Calculated properties

## La2S3 [Pnma], at 300 K
r2SCAN+rVV10 results
frequency below which heat is carried (50%): 52 cm-1
frequency below which heat is carried (90%): 126 cm-1

## YBiO$_4$ [C2/c], at 600 K
DFT-r2SCAN results
lattice thermal conductivity (a): 2.6 W/(m K)
lattice thermal conductivity (b): 1.9 W/(m K)
lattice thermal conductivity (c): 2.5 W/(m K)

## Ba3SiS5 [Pnma], holes
HSE06+SOC results
Seebeck coefficient at 600 K (doping 1e+18 per cm³): 759 μV/K
Seebeck coefficient at 600 K (doping 1e+19 per cm³): 560 μV/K
Seebeck coefficient at 600 K (doping 1e+20 per cm³): 363 μV/K
Seebeck coefficient at 600 K (doping 1e+21 per cm³): 167 μV/K

## Co(SCN)$_2$ [C2/m]
r2SCAN+rVV10 and PBEsol+U results
static dielectric constant: 7